Calculated properties

## α-cristobalite SiO2(101) with a single-silanol density of 4.9 nm⁻², band of the torsion of OH bonded to Si (one mode per cell) at the reacting site after the step B-O-H* + HfCl4 → B-O-HfCl3* + HCl (earlier: BCl3 binds at O-H and loses Cl as HCl, then H2O replaces the grafted group's Cl with OH, releasing HCl (twice)), computational cell 1.6 nm² in area
r²SCAN+rVV10 results
remark: such values missed their lab check in r2SCAN+rVV10; the product may have lower forms
harmonic wavenumber: 759 cm-1